First-principles data

At the DFT-PBEsol level, YMn2Zn (R3m) shows a D(E) averaged from about 0.2 eV below to about 0.2 eV above EF of 0.817 states/eV per atom, an average electron speed at the Fermi level of 2.462 10⁵ m/s, a polycrystalline shear modulus in the Voigt-Reuss-Hill approximation of 48.68 GPa, an E_Hill of 122.3 GPa, a single-crystal elastic constant C11 of 153.2 GPa and a single-crystal elastic constant C12 of 33.74 GPa.

At the vdW-DF-C09 level, NiCu2Pt (P4/mmm) shows a D(E) averaged from about 0.2 eV below to about 0.2 eV above EF of 1.266 states/eV per atom and an average electron speed at the Fermi level of 2.697 10⁵ m/s.

According to DFT-PBEsol, Mg2PdNi (P4/mmm) has a D(E) averaged from about 0.2 eV below to about 0.2 eV above EF of 0.341 states/eV per atom, a free-carrier plasma energy averaged over all directions of 6.092 eV, an in-plane Drude plasma frequency of 5.411 eV, a c-axis Drude plasma frequency of 7.265 eV, a ρ0λ averaged over transport directions of 11.86 10⁻¹⁶ Ω m² and a ρ0λ within the basal plane of 15.12 10⁻¹⁶ Ω m².

At the r²SCAN+SOC level, BaNa2Y (P4/mmm) (on the lattice of BaCa2Y) shows a D(E) averaged from about 0.2 eV below to about 0.2 eV above EF of 1.607 states/eV per atom and an average electron speed at the Fermi level of 2.455 10⁵ m/s.

According to DFT-PBEsol, YPd6Sb (P4/mmm) has a D(E) averaged from about 0.2 eV below to about 0.2 eV above EF of 0.365 states/eV per atom, a polycrystalline shear modulus in the Voigt-Reuss-Hill approximation of 52.89 GPa, an E_Hill of 143.1 GPa, a single-crystal elastic constant C11 of 257.4 GPa, a single-crystal elastic constant C12 of 97.49 GPa and a single-crystal elastic constant C13 of 130.9 GPa.

According to DFT (LDA), YAg4Al (F-43m) (remark: doubtful: the average over energy may be far from the value at the Fermi level itself, and can even change the other way) has a D(E) averaged from about 0.2 eV below to about 0.2 eV above EF of 0.173 states/eV per atom.

At the OFR2 level, TaRh2Cu (Pmmm) shows a D(E) averaged from about 0.2 eV below to about 0.2 eV above EF of 0.384 states/eV per atom and an average electron speed at the Fermi level of 3.128 10⁵ m/s.

At the DFT (LDA) level, CaRhGe3 (I4mm) shows a D(E) averaged from about 0.2 eV below to about 0.2 eV above EF of 0.341 states/eV per atom.